Computed values

Co hopping along the Cu/TiN coincidence interface (Cu(111) ∥ TiN(111), N-terminated), matched at 4:3 surface cells, rotated by 30°, TiN strained by -2.4% and -2.4%
functional: DFT (PBEsol)
remark: the same calculation in r2SCAN missed its lab check; an idealized interface
vacancy-mediated migration barrier of substitutional Co on Cu sites along [-101], as an Co–vacancy pair: 1.03 eV
vacancy-mediated migration barrier of substitutional Co on Cu sites along [1-21], as an Co–vacancy pair: 1.03 eV